{"formula": "PbMg5S3Se3", "sg": "Cm", "case": "under 8 GPa pressure", "xc": "MS2", "hole mass (harmonic mean over directions) [m_e]": 0.813}
{"formula": "SrB6", "sg": "Pm-3m", "case": "on the lattice of LaB6", "xc": "MACE-MPA-0 (machine-learned potential)", "bulk modulus [GPa]": 162}
{"formula": "CaCdZn", "sg": "Ima2", "case": "+3% isotropic strain within the (001) plane", "xc": "r2SCAN+D3(BJ)", "calculated band gap [eV]": 0.00}
{"formula": "PbGe2C", "sg": "P3m1", "xc": "DFT (LDA)", "density of states within about 0.2 eV of the Fermi level [states/eV per atom]": 0.459, "mean Fermi velocity [10⁵ m/s]": 7.217}
{"formula": "HfZrC2", "sg": "R-3m", "xc": "SCAN", "density of states within about 0.2 eV of the Fermi level [states/eV per atom]": 0.130}
{"formula": "gray arsenic", "sg": "R-3m", "case": "-2.4% axial strain in the [1-100] direction", "xc": "PBE+D4", "calculated band gap [eV]": 0.00, "measured": "unstrained As (amorphous): band gap = 1.18 eV (300 K)"}
{"formula": "barium ferroniobate", "sg": "P4/mmm", "case": "+3% isotropic strain within the (001) plane", "xc": "DFT (PBE)", "lattice constant a [Å]": 4.161, "lattice constant c [Å]": 8.214, "density [g/cm³]": 6.065, "mean distance to the nearest neighbour [Å]": 2.188, "shortest distance from Nb to its first shell of neighbours [Å]": 1.950, "longest distance from Nb to its first shell of neighbours [Å]": 2.080}
{"formula": "Sr2CaTi3O9", "sg": "P4/mmm", "case": "under 6 GPa pressure", "xc": "AM05", "calculated band gap [eV]": 1.86}
{"formula": "Ag2InVO5", "sg": "P4mm", "xc": "PW91", "calculated band gap [eV]": 0.00}
{"formula": "Au2Ni2Pd2InGe", "sg": "P3m1", "case": "under 6 GPa pressure", "xc": "LAK", "remark": "doubtful", "density of states within about 0.4 eV of the Fermi level [states/eV per atom]": 0.665}
{"formula": "ZrSi4Ge5", "sg": "Imm2", "xc": "DFT (PBE)", "density of states within about 0.2 eV of the Fermi level [states/eV per atom]": 0.249}
{"formula": "SnPbSeTe", "sg": "R3m", "case": "-1.2% axial strain in the [0001] direction", "xc": "DFT (LDA)", "volume [Å³/atom]": 28.6}
{"formula": "Sn2CuO3", "sg": "Cmm2", "xc": "SevenNet-0 (machine-learned potential)", "formation energy [eV/atom]": -1.05}
{"formula": "GaAlP2N4", "sg": "Pmm2", "xc": "PBE+D3(BJ)", "calculated band gap [eV]": 0.00}
{"formula": "Ni2ZnC", "sg": "Fm-3m", "xc": "DFT (PBEsol)", "remark": "doubtful: the cell is unstable against strain in DFT", "elastic constant C11 [GPa]": 214.6, "elastic constant C12 [GPa]": 201.0, "elastic constant C44 [GPa]": -232.2}
{"formula": "Sc2TaNbSe6", "sg": "R3", "case": "+3% biaxial strain in the (0001) plane", "xc": "DFT (PBE)", "density of states within about 0.2 eV of the Fermi level [states/eV per atom]": 0.580, "energy relative to the unstrained cell [meV/atom]": 11.88, "mean in-plane stress, positive in tension [GPa]": 2.690}